Calculated properties

Formula  Space group  System  Theory  Remark  Result
dissociation of adsorbed CH$_3$CH$_2$C(O)CHCHCHCH into adsorbed CH$_3$CH$_2$C(O)CHCHCCH and H on Mo(110)  -  -  optB88-vdW//rev-vdW-DF2  the same calculation in rev-vdW-DF2 missed its lab check  energy barrier for the surface reaction from the adsorbed initial state 0.40 eV
monoclinic zirconia  -  Mg interstitial  DD-RSH-CAM  a lower state may be missing; a charge may not be stable; this method missed its lab check on levels  PL FWHM (300 K, hole capture, initial charge +1) 0.67 eV
delta-ZnCl$_2$ (100)  -  reaction Zn(C2H5)* + Cl* → Zn vacancy + ZnCl(C2H5)(g) at a top Zn atom (originally bonded to 4 Cl), 1.82 nm² slab cell  r2SCAN+rVV10  not checked against measurements  desorption energy (E$_{des}$) of the etch product 1.83 eV
gaseous Ti(NH2)(NMe2)  -  name: amido(dimethylamido)titanium  CCSD(T)//ωB97X-D3(BJ)  not checked against measurements; spin-contaminated  negative-ion vertical detachment energy 0.50 eV
gaseous Mo(C6H6)(CO)2  -  name: (benzene)dicarbonylmolybdenum  ωB97M-V without VV10//ωB97X-D3(BJ)  not checked against measurements  mean electronic polarisability at zero frequency 20.5 Å^3
amorphous SiO$_2$ with 4.1 OH/nm²  -  reaction OH* + CF3COOH → O2CCF3* + H2O (surface group's replacement), in-plane supercell area 1.45 nm²  transition-state theory on RPBE//r2SCAN+rVV10  not checked against measurements; one patch of a glass that a learned potential made  log10 of the reaction rate per free site in s⁻¹ from the gas at 1 Torr and 100 °C -15.2; log10 of the reaction rate per free site in s⁻¹ from the gas at 1 Torr and 200 °C -12.2; log10 of the reaction rate per free site in s⁻¹ from the gas at 1 Torr and 300 °C -10.2; log10 of the reaction rate per free site in s⁻¹ from the gas at 1 Torr and 400 °C -8.8
Mo_1 on clean ZrN(100)  -  -  r2SCAN+rVV10  the program warned about an electronic state  closest N separation at the energetically most favourable adsorption site 1.96 Å; elevation above the unadsorbed surface's outermost atom at the energetically lowest site 1.74 Å; QTAIM (Bader) charge at the minimum-energy site -0.52 e; absolute value of the Hirshfeld-projected spin moment on the adatom, most stable site 0.84 μ_B
(10-12)[1-210] symmetric tilt grain boundary in hcp Ru  -  normal tensile loading at 0 K, zero lateral strain, bicrystal of 32 sites, 2.7 Å minimum width, 13 Å GB spacing, cutoff 450 eV  RPBE  not checked against measurements; usually a few % past an instability  maximum normal stress in a first-principles tensile test 33.4 GPa
amorphous oxide with a metal composition of In:Ga:Zn = 1:2:1  -  Ga atom (neighbours O at 1.81, 1.86 and 1.92 Å; H at 1.55 Å; nearest metal Zn at 2.99 Å; 1.55 Å from the defect) at an O vacancy holding one H (charge -1; as H on metal; the missing O was bonded to 3 In and 1 Ga; nearest metals Ga at 2.3 Å, In at 2.3 Å, In at 2.4 Å, In at 2.5 Å and Zn at 3.1 Å)  r2SCAN ΔSCF  not checked against measurements; a learned potential made the glass; it may ionize in a larger cell; metals trap two of the electrons, and in HSE06 such forms are almost never as stable as charge +1; includes a lasting rearrangement of the glass; without the cell's charged background, about 0.2 eV higher per unit of positive charge  Ga 2p core-level binding energy shift relative to the Ga average in the defect-free film -0.09 eV
amorphous oxide with a metal composition of In:Ga:Zn = 3:1:1  -  O atom (bonded to 1 Ga and 2 Zn; to 1 In, 1 Ga and 2 Zn without the defect; 3.01 Å from the defect) at an O vacancy (charge 0; the missing O was bonded to 2 In and 1 Zn; nearest metals In at 1.7 Å, Zn at 1.8 Å, In at 1.9 Å, In at 3.3 Å and Zn at 3.3 Å)  r2SCAN  such values missed their lab check; a learned potential made the glass; it may ionize in a larger cell; includes a lasting rearrangement of the glass  ¹⁷O quadrupolar coupling constant C_Q -3.81 MHz; asymmetry η$_Q$ of the quadrupole coupling tensor 0.38
tungsten disilicide  I4/mmm  one B atom captured by the W monovacancy, B coordinated by 4 Si and 3 W  r2SCAN+rVV10 on rescaled r2SCAN geometries  not checked against measurements  vacancy trapping energy of interstitial boron neglecting zero-point energy (positive when trapping is favorable) 0.81 eV; trapping energy of interstitial boron at the vacancy (positive if trapping is favourable, including r2SCAN zero-point energy) 0.80 eV
the aqueous cleavage of the Si-O bond of SiF3-OSi(NH2)3 (a cluster model of silicon oxynitride) by water  -  3 further explicit waters, in pure water, associative path  r2SCAN-D4/SMD//B3LYP-D4  this method missed its lab check  Gibbs energy change ΔG for forming the prereaction complex from the separated reactants at 25 °C 14.6 kJ mol⁻¹; Gibbs free energy of the first transition state (Si-O bond formation) relative to the separated reactants at 25 °C 16.5 kJ mol⁻¹; ΔG of the first intermediate (adduct) vs. separated reactants at 25 °C -1.8 kJ mol⁻¹; free energy at 25 °C of the second activated complex (2 hydrogen transfers) relative to the sum of the individual reactant free energies -3.9 kJ mol⁻¹; ΔG(separated reactants → adduct Int2) at 25 °C -36.5 kJ mol⁻¹; free energy of the H-transfer transition state TS3 relative to the isolated reactants at 25 °C 12.6 kJ mol⁻¹
gallium arsenide  F-43m  ordered alloy with Be substituting for 1 of 8 Ga atoms, cell formula Ga$_7$BeAs$_8$, SG F-43m, charge 0, shear plane (111), shear direction [11-2], other σ$_{ij}$ = 0  PBEsol  not checked against measurements; earlier instabilities weren't tested  τ$_{ideal}$ (true shear stress, first peak) 5.30 GPa; engineering shear strain γ$_m$ corresponding to the stress maximum 31.5 %; ideal shear strength change (τ$_{alloy}$ − τ$_{host}$)/τ$_{host}$ 5.0 %
cubic yttrium oxide  Ia-3  Y vacancy defect, charge +2, spin 3/2, on the Y site with 6 O at a mean 2.28 Å, about C2 symmetry, nucleus: O with 1 O at 1.32 Å and 2 Y at 2.57 to 2.62 Å, 3.67 Å from the atom with the most spin, mean of 2 alike  PBEsol on HSE06 geometries  the state is in doubt; the ground state is unsure  isotropic hyperfine parameter a for ¹⁷O -7.38 MHz; anisotropic part b of the ¹⁷O hyperfine interaction (A∥ = a$_{iso}$ + 2b) -24.0 MHz; spin density integrated over the atom's Voronoi cell 0.485 electrons
C interstitial at the Σ9 [1-10](114) symmetrical tilt boundary in bcc W  -  1 C/(0.21 nm² GB), tension ⊥ GB, T = 0 K, fixed lateral cell, 34-site bicrystal, min. width 4.5 Å, GB–GB distance 13 Å, ε vs. clean bicrystal length, tension > 0  r2SCAN  -  normal traction at 0% strain -3.4 GPa; normal traction at 3% strain 10.6 GPa; normal traction at 6% strain 21.8 GPa; normal traction at 9% strain 30.7 GPa; normal traction at 12% strain 37.0 GPa; normal traction at 15% strain 41.3 GPa
B$_2$H$_6$/fluorinated β-Ga$_2$O$_3$(010) (F_t 2.9 nm⁻², F_br 8.7 nm⁻²)  -  0.73 intact molecules per nm²  r2SCAN+rVV10  not checked against measurements; the surface is metastable, as it has a lower form  energy of adsorption, negative when adsorption is favorable -0.67 eV
wurtzite Ga0.75Sc0.25N with B on 4.17% of the cation sites  -  stress-free, one quasi-random Ga34Sc12B2N48 cell, uniform polarization reversal through the layered hexagonal structure  HSE06 on r2SCAN+rVV10 geometries  not checked against measurements  transition-state energy for polarization switching, relative to the initial polar state 257.1 meV per formula unit
the gas-phase ligand exchange BF3 + AlCl3 → BClF2 + AlCl2F  -  -  r2SCAN-D4//ωB97X-D3(BJ)  not checked against measurements  enthalpy of reaction at 298 K 39.5 kJ mol⁻¹
surface-bound MoOBr$_2$ on (001)-oriented, Mo/N-terminated beta-phase Mo$_2$N  -  -  RPBE//rev-vdW-DF2  the same calculation in rev-vdW-DF2 missed its lab check; some starts fell apart, so it may be short-lived  E$_{ad}$ (negative = bound) -3.10 eV; formation energy relative to Mo(s), HBr(g), H$_2$O(g) and H$_2$(g) -2.68 eV
AlN  P63mc  ordered alloy with C on 1 of 8 Al sites, wurtzite structure, neutral Al7CN8 cell of symmetry P3m1, in tension along [0001], other stresses relaxed  r2SCAN  run without spin, though a magnetic state lies lower at the highest stress  length of the most stretched C–N bond at 8.1% tensile strain 1.716 Å; length of the most stretched C–N bond at 8.4% tensile strain 1.769 Å
clean (-111)-oriented monoclinic HfO$_2$ surface  -  surface O atom (bonded to 2 Hf, and to Hf of the adsorbate; level with the adsorbate-free surface's top heavy atom) beside the adsorbed product of the step HfCl4 → HfCl3* + Cl*, θ = 0.76 nm⁻²  r2SCAN on r2SCAN+rVV10 geometries  the product may have lower forms  O Bader charge (ground state) -1.25 e; Bader charge on O in the core-hole state, including the charge of the hole -0.77 e
acid-assisted (H$_3$O⁺) Si–N bond breaking by H2O at Si(NH$_2$)$_2$-NH in the Si3N4 model ring Si(NH$_2$)$_2$NH(SiH$_2$NH) in aqueous medium  -  1 M etchant plus 3 more explicit water molecules, associative channel, second alternative to the lowest channel identified  r2SCAN-D4/SMD//B3LYP-D4  this method missed its lab check; a structure keeps a stray imaginary mode; ωB97M-V's Si-N barriers are far below those from measured etch rates  ΔG‡ at 25 °C (maximum rise in G from the reactants or any prior minimum) 17.8 kJ mol⁻¹
gaseous SiCl4(PMe3)  -  name: tetrachloro(trimethylphosphine)silicon  r2SCAN-D4//ωB97X-D3(BJ)  not checked against measurements  IP_vert 9.03 eV; adiabatic ionization energy (cation is a weakly bound complex of fragments) 7.43 eV; EA_adiab 0.84 eV; negative-ion vertical detachment energy 1.98 eV
NH$_2$ on the Si$_{0.5}$Ge$_{0.5}$(100) surface bearing OH on Si and H on Ge of every dimer in the alternate-side configuration  -  coverage 0.82 per nm², reacted: NH3 (with H from the surface, unbound)  RPBE-D3//r2SCAN+rVV10  not checked against measurements; one random arrangement of the alloy; other products may be lower  reaction energy for chemisorption from the gas, with reaction at the surface (negative = exothermic) -2.40 eV
amorphous InGaZnO$_4$ with a low mass density of 5.24 g cm⁻³  -  O atom (neighbours In at 2.13 Å (which has 5 O), In at 2.15 Å (6 O), In at 2.16 Å (6 O)), no defects, quench #2, broadening = 1 eV, energy calibrated to expt. ZnO peak  LAK with a full core hole on r2SCAN geometries  not checked against measurements; a learned potential made the glass  O K-edge absorption cross section at the 1st of 3 peaks 1.19 Mb; σ$_{abs}$ at O K-edge peak 2 of 3 0.65 Mb; O K-edge XANES peak cross-section (peak 3 of 3) 0.48 Mb
F (interstitial) at a grain boundary in RuAl (CsCl prototype, symmetric tilt, Σ5 (210)[001])  -  solute coverage 0.84 atoms/nm²  RPBE  not checked against measurements  segregation energy from the same sort of site in bulk RuAl (negative if bound) at the most stable site -1.83 eV
bare Ru(0001) versus amorphous HfO2 with 6.7 OH per nm²  -  initial uptake of tetrakis(tert-butoxo)hafnium after the inhibitor (dimethylamino)trimethylsilane (100 Pa; a layer with a one-molecule gap in each cell wherever it stays), precursor at 10 Pa  transition-state theory on rev-vdW-DF2//r2SCAN+rVV10 (no better than guessing on published processes)  this method missed its lab check on sticking probabilities; first steps on ideal surfaces, not a film's selectivity; one patch of a glass that a learned potential made; this approach missed its lab check on selectivity; uptake on HfO2 is rough; uptake on Ru(0001) may be too high  log10 of the relative uptake rate on Ru(0001) versus HfO$_2$ at 150 °C 13.9; log10 of the relative uptake rate on Ru(0001) versus HfO$_2$ at 250 °C 11.5
the aqueous cleavage of the B-O bond of [B(OH)2F-OSiH3]⁻ (a cluster model of borosilicate glass) by acid hydrolysis with H3O⁺  -  3 further explicit waters, etchant at 1 mol/L, dissociative path  ωB97M-V/SMD//B3LYP-D4  this method missed its lab check; the change with temperature is unreliable  ΔG‡ at 80 °C (maximum rise in G from the reactants or any prior minimum) 33.5 kJ mol⁻¹; log10 of the pseudo-first-order Eyring rate constant per bond in s⁻¹ at 80 °C and 1 mol/L etchant 7.9; ΔG‡ at 160 °C (maximum rise in G from the reactants or any prior minimum) 48.4 kJ mol⁻¹; log10 of the pseudo-first-order Eyring rate constant per bond in s⁻¹ at 160 °C and 1 mol/L etchant 7.1
gallium nitride  -  substitutional Cu impurity at the Ga site, overall spin moment 1 μB when the defect charge is -1, 0 μB when it is -2  r2SCAN  such values missed their lab check  PL FWHM (0 K, hole capture, initial charge -2) 0.37 eV
gas-phase dissociation Hf(NMe2)3(OMe)⁺ → Hf(NMe2)3⁺ + OCH3  -  -  ωB97M-V//ωB97X-D3(BJ)  not checked against measurements  dissociation energy D_0 3.51 eV
indium arsenide  F-43m  Sb substituting for In at an intrinsic stacking fault (ISF) on (111), q = 0  r2SCAN (VASP)  -  net atomic charge of Sb from Bader analysis, site nearest the fault plane 0.6 e; closest antimony–arsenic contact at the position nearest the plane of the fault 2.782 Å; distance of the Sb atom from its nominal position when occupying the site nearest the fault plane 0.02 Å; Bader charge of Sb far from the fault 0.6 e; shortest Sb–As bond length far from the fault 2.774 Å; off-center displacement of Sb far from the fault 0.01 Å
gaseous Co(SiH3)  -  name: (silyl)cobalt  ωB97M-V//ωB97X-D3(BJ)  -  energy change of the cation on relaxation from the neutral geometry -0.20 eV